With transition-state theory on HSE06-D3(BJ)//r²SCAN+rVV10, we obtain for the reaction [C4H10O3Si]H* + Ru(EtCp)2 → [C4H10O3Si]Ru(EtCp)* + EtCpH (Ru(EtCp)2 = bis(ethylcyclopentadienyl)ruthenium) at a full inhibitor layer of butyltrihydroxysilane (bound by Si(nBu)(OH)3 + NH2* → SiC4H11O3* + NH3; 3.4 per nm²) on NH2/NH-terminated amorphous Si3N4 (4.3 NH2/nm², 4.3 NH/nm²) (1.16 nm² cell, gas at 10 Pa) (remark: not checked against measurements; its edge-sharing tetrahedra may be unusually reactive; one patch of a glass that a learned potential made; the slab has a lower form; with estimated vibrations) an Arrhenius activation energy referenced to the adsorbed state at 250 °C of 3.30 eV, a common logarithm of the forward reaction rate coefficient (per second, from the adsorbed state) at 250 °C of -18.9, a decadic logarithm of the reverse reaction rate constant, k in s⁻¹, at 250 °C of 7.1, an activation energy from the local Arrhenius slope for gaseous product desorption at 250 °C of 0.52 eV, a base-10 logarithm of the product desorption rate constant in s⁻¹ at 250 °C of 10.8 and a log10 of the reaction probability at 250 °C of -29.3.

With transition-state theory on rev-vdW-DF2//r²SCAN+rVV10, we obtain for the reaction O-H* + Hf(NMe2)4 → O-Hf(NMe2)3* + HNMe2 (Hf(NMe2)4 = tetrakis(dimethylamido)hafnium) at a full inhibitor layer of methanesulfonic acid (bound by MeSO3H + OH* → CH3SO3* + H2O; 3.4 per nm²), less one molecule per cell, on a-SiO2 (4.1 OH/nm²) (1.45 nm² cell, gas at 10 Pa) (remark: not checked against measurements; an unconfirmed saddle; one patch of a glass that a learned potential made; the slab has a lower form; with estimated vibrations) an Arrhenius activation energy referenced to the adsorbed state at 250 °C of 0.10 eV, a common logarithm of the forward reaction rate coefficient (per second, from the adsorbed state) at 250 °C of 12.1, a decadic logarithm of the reverse reaction rate constant, k in s⁻¹, at 250 °C of 11.1 and a log10 of the reaction probability at 250 °C of -5.6.

Calculations on the reaction [C2H3O2]* + MoOCl4 → Cl* + [C2H3O2]MoOCl3* at a full inhibitor layer of acetic acid (bound by AcOH + OH* → C2H3O2* + H2O; 5.4 per nm²) on a-Al2O3 (7.2 OH/nm²) (1.11 nm² cell, gas at 10 Pa) with transition-state theory on HSE06-D3(BJ)//r²SCAN+rVV10 (remark: not checked against measurements; an unconfirmed saddle; one patch of a glass that a learned potential made; other bonds change too; the reference layer relaxed to a lower form; the slab has a lower form; with estimated vibrations) yield an Arrhenius activation energy referenced to the adsorbed state at 400 °C of 2.18 eV, a common logarithm of the forward reaction rate coefficient (per second, from the adsorbed state) at 400 °C of -3.1, a decadic logarithm of the reverse reaction rate constant, k in s⁻¹, at 400 °C of 7.9 and a log10 of the one-way (forward) rate per site in s⁻¹ at 400 °C, with no reverse reaction of -9.4.

With transition-state theory on optB88-vdW//r²SCAN+rVV10, we obtain for the reaction RuCp2 → C10H9Ru* + H* (by C-H scission, on the surface's metal atoms; RuCp2 = bis(cyclopentadienyl)ruthenium) on pristine (100) surface of TiN (1.16 nm² cell, gas at 10 Pa) (remark: r2SCAN+rVV10 missed its lab check on sticking probabilities) an Arrhenius activation energy referenced to the adsorbed state at 250 °C of 1.27 eV, a common logarithm of the forward reaction rate coefficient (per second, from the adsorbed state) at 250 °C of 0.2 and a log10 of the reaction probability at 250 °C of -9.6.

With transition-state theory on rev-vdW-DF2//r²SCAN+rVV10, we obtain for the reaction O-H* + HfI4 → O-HfI3* + HI on a-Ta2O5 (4.7 OH/nm²) (1.27 nm² cell, gas at 10 Pa) (remark: this method missed its lab check on sticking probabilities; includes a surface proton's move; one patch of a glass that a learned potential made; the slab has a lower form) an Arrhenius activation energy referenced to the adsorbed state at 250 °C of 0.79 eV and a common logarithm of the forward reaction rate coefficient (per second, from the adsorbed state) at 250 °C of 4.0.

Calculations on the reaction HfCp(NMe2)3 → C11H22HfN3* + H* (by C-H scission; HfCp(NMe2)3 = (cyclopentadienyl)tris(dimethylamido)hafnium) at a full inhibitor layer of iodoethane (bound by EtI → C2H4* + I* + ½ H2; 2.5 per nm²) on bare Ru(0001) (1.57 nm² cell, gas at 10 Pa) with transition-state theory on optB88-vdW//r²SCAN+rVV10 (remark: not checked against measurements; an unconfirmed saddle; with estimated vibrations) yield an Arrhenius activation energy referenced to the adsorbed state at 250 °C of 0.63 eV, a common logarithm of the forward reaction rate coefficient (per second, from the adsorbed state) at 250 °C of 2.3 and a log10 of the reaction probability at 250 °C of -8.3.

With transition-state theory on r²SCAN+rVV10, we obtain for the reaction BuCN → C5H8N* + H* (by C-H scission; BuCN = pentanenitrile) on clean W(110) surface (1.13 nm² cell, gas at 10 Pa) (remark: this method missed its lab check on sticking probabilities) an Arrhenius activation energy referenced to the adsorbed state at 250 °C of 0.62 eV, a log10 of the pre-exponential factor for the reaction from the adsorbed state in s⁻¹ at 250 °C of 12.4, a common logarithm of the forward reaction rate coefficient (per second, from the adsorbed state) at 250 °C of 6.4, a decadic logarithm of the reverse reaction rate constant, k in s⁻¹, at 250 °C of 2.7 and a log10 of the reaction probability at 250 °C of 0.0.

With transition-state theory on rev-vdW-DF2//r²SCAN+rVV10, we obtain for the reaction [O]* + Ru(tmm)(CO)3 → [O]Ru(tmm)(CO)2* + CO (Ru(tmm)(CO)3 = tricarbonyl(trimethylenemethane)ruthenium) at a full inhibitor layer of acetic acid (bound by AcOH → C2H3O* + O* + ½ H2; 3.9 per nm²), less one molecule per cell, on clean Mo(110) surface (1.54 nm² cell, gas at 10 Pa) (remark: not checked against measurements; from a constrained structure, not a true saddle; the top may be a constrained point on the way into the layer; with estimated vibrations) an Arrhenius activation energy referenced to the adsorbed state at 250 °C of 0.75 eV, a common logarithm of the forward reaction rate coefficient (per second, from the adsorbed state) at 250 °C of 5.8, a decadic logarithm of the reverse reaction rate constant, k in s⁻¹, at 250 °C of 2.1 and a log10 of the one-way (forward) rate per site in s⁻¹ at 250 °C, with no reverse reaction of -3.9.

With transition-state theory on HSE06-D3(BJ)//r²SCAN+rVV10, we obtain for the reaction O-H* + RuCp2 → O-Ru(C5H5)* + CpH (RuCp2 = bis(cyclopentadienyl)ruthenium) on amorphous WO3 with an OH density of 4.1 nm⁻², as a model of native W oxide (1.46 nm² cell, gas at 10 Pa) (remark: r2SCAN+rVV10 missed its lab check on sticking probabilities; an approximate top, which may be no true saddle; one patch of a glass that a learned potential made; with estimated vibrations) an Arrhenius activation energy referenced to the adsorbed state at 250 °C of 0.96 eV, a common logarithm of the forward reaction rate coefficient (per second, from the adsorbed state) at 250 °C of 3.8 and a log10 of the reaction probability at 250 °C of -6.7.

With transition-state theory on optB88-vdW//r²SCAN+rVV10, we obtain for the reaction C2H5O* + H2 → EtOH + H* at a full inhibitor layer of ethanol (bound by EtOH + OH* → C2H5O* + H2O; 4.1 per nm²) on a-TiO2 (4.1 OH/nm²) (1.46 nm² cell, gas at 10 Pa) (remark: r2SCAN+rVV10 missed its lab check on layers' densities and losses; one patch of a glass that a learned potential made) an Arrhenius activation energy referenced to the adsorbed state at 250 °C of 1.46 eV, a common logarithm of the forward reaction rate coefficient (per second, from the adsorbed state) at 250 °C of -4.1, a decadic logarithm of the reverse reaction rate constant, k in s⁻¹, at 250 °C of 12.1 and a log10 of the reaction probability at 250 °C of -16.6.

With transition-state theory on rev-vdW-DF2//r²SCAN+rVV10, we obtain for the reaction OctSH → C8H17S* + H* (by S-H scission; OctSH = 1-octanethiol) on bare Cu(111) (1.48 nm² cell, gas at 10 Pa) (remark: this method missed its lab check on sticking probabilities) an Arrhenius activation energy referenced to the adsorbed state at 250 °C of 0.44 eV, a common logarithm of the forward reaction rate coefficient (per second, from the adsorbed state) at 250 °C of 9.2, a decadic logarithm of the reverse reaction rate constant, k in s⁻¹, at 250 °C of 4.4 and a log10 of the reaction probability at 250 °C of 0.0.

With transition-state theory on ωB97M-V//r²SCAN+rVV10, we obtain for the reaction O-H* + HfCl4 → O-HfCl3* + HCl at a full inhibitor layer of 3-hexyne (bound by hexyne + H* → C6H11*; 2.5 per nm²), less one molecule per cell, on a-HfO2 (6.7 OH/nm²) (1.19 nm² cell, gas at 10 Pa) (remark: not checked against measurements; one patch of a glass that a learned potential made; with estimated vibrations) an Arrhenius activation energy referenced to the adsorbed state at 250 °C of 0.69 eV, a common logarithm of the forward reaction rate coefficient (per second, from the adsorbed state) at 250 °C of 6.4, a decadic logarithm of the reverse reaction rate constant, k in s⁻¹, at 250 °C of 6.2, an activation energy from the local Arrhenius slope for gaseous product desorption at 250 °C of 0.39 eV, a base-10 logarithm of the product desorption rate constant in s⁻¹ at 250 °C of 10.4 and a log10 of the reaction probability at 250 °C of 0.0.